Simulation summary

Formula; Space group; Method; DOS within ~0.4 eV of EF [states/eV per atom]
In2Al2N3P; P3m1; DFT-PBEsol; 0.230